{"formula": "hexagonal lanthanum oxide", "sg": "P-3m1", "case": "Cr substituting for La, total spin moment of 4 μB in the -1 charge state and 5 μB in the -2 charge state, with a metastable structure in the -1 charge state", "xc": "HSE", "remark": "one charge is never the lowest (negative U); the spin is unsure; the host also self-traps holes; such values missed their lab check", "emission width at 0 K (hole capture at charge -2) [eV]": 0.50}
{"formula": "an O vacancy with added H near the interface of amorphous SiO2 on β-Ga2O3(-201)", "case": "1.0 Å into the β-Ga2O3 from interface 1", "xc": "HSE", "remark": "one site in one model; the passivant doesn't stay bonded at the defect; its depth differs with its charge; not checked against measurements", "binding energy (positive if bound) relative to a free H atom (charge +2 before and after) [eV]": 1.18}
{"formula": "H-terminated 4H-SiC(000-1) (one H per top C atom) after adsorption of 8.1 H per nm²", "case": "removal of one surface atom as SiH4(g), cell area 0.98 nm²", "xc": "HSE06//r²SCAN+rVV10", "remark": "not checked against measurements; a rebuilt layer, which a real surface needn't reach; an upper bound; not fully relaxed; on the hexagonally stacked one of this polytype's two terraces", "removal energy (at the easiest site found, with any ligands taken from the surface) [eV]": 3.89}
{"formula": "amorphous mixed oxide of indium, gallium and zinc in the atomic proportions 3:1:1", "case": "O atom (bonded to 2 In and 1 Ga; 1.63 Å from the defect) at interstitial H (charge +1; as a hydroxyl; nearest metals In at 2.6 Å, Ga at 2.7 Å, In at 2.7 Å, In at 2.8 Å and In at 2.8 Å)", "xc": "r²SCAN", "remark": "such values missed their lab check; a learned potential made the glass", "quadrupole coupling C_Q of ¹⁷O [MHz]": 4.33, "field-gradient asymmetry η": 0.20}
{"formula": "the first intermediate in the aqueous cleavage of the Si-N bond of SiF3-NHBH2 (a cluster model of SiBN) by water (helped by H3PO4)", "case": "3 further explicit waters, etchant at 1 mol/L, associative path; at this point: adduct", "xc": "ωB97M-V/SMD//B3LYP-D4", "Si-N Wiberg bond order (bond to the leaving group)": 0.70, "intrinsic atomic orbital charge on the central Si [e]": 2.00, "intrinsic atomic orbital charge on the leaving N [e]": -0.97, "Si-O Wiberg bond order (new bond)": 0.55}
{"formula": "O impurity at the fcc Rh Σ9 (114)[1-10] symmetric tilt GB", "case": "interstitial impurity, 0.82 impurity atoms per nm²", "xc": "r²SCAN + Landauer transport", "remark": "this method missed its lab check on pure metals' clean boundaries; may not be converged", "specific resistance added to the clean boundary's [fΩ m²]": 0.057, "specific resistance [fΩ m²]": 0.467, "mean electron reflection probability [%]": 52.6, "Landauer conductance per area [×10¹⁵ S/m²]": 1.126}
{"formula": "amorphous mixed oxide of indium, gallium and zinc in the atomic proportions 5:1:3", "case": "O atom (neighbours Ga at 1.84 Å (which has 4 O), Zn at 1.94 Å (4 O), Zn at 2.20 Å (5 O), Zn at 2.40 Å (5 O); 3.26 Å from the defect) at an O vacancy (charge +2; the missing O was bonded to 2 In and 2 Zn; nearest metals Zn at 2.4 Å, In at 2.6 Å, Zn at 2.6 Å, In at 2.7 Å and In at 3.3 Å)", "xc": "LAK ΔSCF on r²SCAN geometries", "remark": "not checked against measurements; a learned potential made the glass; includes a lasting rearrangement of the glass; without the cell's charged background, about 0.2 eV higher per unit of positive charge", "core-level O 1s binding-energy shift (relative to its element's mean in the defect-free film) [eV]": -0.21}
{"formula": "θ-alumina", "case": "Ga substituting for Al neighboring a missing O atom, charge +1, spin 1/2, on the Al site with 4 O at a mean 1.77 Å and the O site with 3 Al at a mean 1.83 Å, about Cs symmetry, nucleus: O with 3 Al at 1.76 to 1.83 Å, 3.34 Å from the atom with the most spin, mean of 2 alike", "xc": "HSE", "remark": "this charge is never the stable one", "net p spin on the atom (in its PAW sphere) [electrons]": 0.011}
{"formula": "(101) surface of α-cristobalite SiO2 with 4.9 Q³ silanols/nm²", "case": "band of the Si-O stretch of OH bonded to Si (mixed with the motion of the slab's own bonds; 2 modes per cell) at the reacting site before the step O-HfI3* + H2S → O-HfI2(SH)* + HI (earlier: HfI4 binds at O-H and loses I as HI), simulation cell of 1.6 nm²", "xc": "rev-vdW-DF2", "remark": "such values missed their lab check in r2SCAN+rVV10", "harmonic wavenumber (intensity-weighted mean) [cm-1]": 947}
{"formula": "amorphous mixed oxide of indium, gallium and zinc in the atomic proportions 1:2:1", "case": "O atom (bonded to 1 In, 1 Ga and 1 Zn; 3.26 Å from the defect) at an O vacancy with one H 3.9 Å away (charge -1; as H on metal; the missing O was bonded to 1 In and 2 Ga; the metals nearest to the vacant site are In at 1.4 Å, Ga at 1.7 Å, Zn at 2.2 Å, Ga at 2.8 Å and Zn at 3.6 Å)", "xc": "LAK on r²SCAN geometries", "remark": "such values missed their lab check; a learned potential made the glass; metals trap two of the electrons, and in HSE06 such forms are almost never as stable as charge +1", "quadrupole coupling C_Q of ¹⁷O [MHz]": -3.28}
{"formula": "Mo(PhEt)2 adsorbed on Mo(321) precovered with 7.8 O per nm²", "case": "1.67 nm² cell, PhEt: ethylbenzene", "xc": "optB88-vdW//rev-vdW-DF2", "remark": "the same calculation in rev-vdW-DF2 missed its lab check on clean surfaces; a pose with a barely broken bond is lower; an adsorbate's ring lies on the surface, and has nearly left its metal; an adsorbed state may be short-lived", "adsorption energy (negative if bound) [eV]": -2.40}
{"formula": "CdTe (F-43m) with Sb replacing 3.12% of the Te atoms (4.5×10²⁰ cm⁻³)", "case": "periodically arranged neutral impurities, cell dimensions from r2SCAN+rVV10 for the undoped crystal, no spin-orbit interaction", "xc": "LAK on r²SCAN geometries", "remark": "not checked against measurements", "Fermi level below the valence band edge (undoped host with as many holes in jellium) [eV]": 0.125}